Simulation summary

rhombohedral Sr6ScCr(BO3)6 in #148, at 600 K by r²SCAN+U → frequency below which heat is carried (50%) 59 cm-1, frequency below which heat is carried (90%) 196 cm-1
sulvanite-type copper niobium selenide by r2SCAN (remark: signs depend on the cell's orientation) → Pockels coefficient (r41) 0.80 pm/V
hexagonal moly disulfide in #187 by r²SCAN and r²SCAN+rVV10 (remark: signs depend on the cell's orientation) → ions' part of the Pockels coefficient (r22) 0.10 pm/V
monoclinic Cu2HgSnSeS3 in #8 by r2SCAN → states at Fermi level with spin-orbit coupling 0.004 per eV per atom
zincblende cadmium(II) telluride in #216, electrons in the conduction band by PBEsol on HSE06 bands + spin-orbit coupling → density of states mass of all valleys at 300 K 0.098 m_e, effective density of states at 300 K 0.077 ×10¹⁹ per cm³, modelled Seebeck coefficient at 1e18 per cm3 at 300 K -190 μV/K, modelled highest power factor at 300 K 9.8 μW/(cm K²), electronic permittivity 7.30, static permittivity 10.4
rhombohedral CdInPS in #160 by r²SCAN and r²SCAN+rVV10 → electronic permittivity 7.39, ionic permittivity 3.36, refractive index 2.72, birefringence 0.079, reflectance below the gap 0.214, electronic polarisability 16.4 Å³ per formula unit
monoclinic BEL in #15, at 300 K by r2SCAN → cubic forces at classical thermal displacements percent of harmonic 13, four phonon percent of heat carrying phonons scattering 20, tunnelling percent of conductivity 22
NdAg2In in Fm-3m by r2SCAN → highest phonon frequency 146 cm-1, mean phonon frequency 90 cm-1, Debye temperature of the mean phonon frequency 173 K, widest phonon gap 12 cm-1, zero point energy 16.7 meV/atom, isochoric specific heat at 298 K 0.206 J/(g K)